{"formula": "Se", "sg": "P3_121", "case": "V_Se^×, 27 atoms per supercell", "xc": "PBE+D3(BJ)", "mean outward shift of the defect site's first shell of neighbours [Å]": -0.117, "largest shift of a host atom [Å]": 0.154}
{"formula": "TaC", "sg": "P63mc", "case": "neutral C vacancy (site 1 of 2), 32-atom cell", "xc": "DFT (PBE)", "mean outward shift of the defect site's first shell of neighbours [Å]": -0.159, "largest shift of a host atom [Å]": 0.233}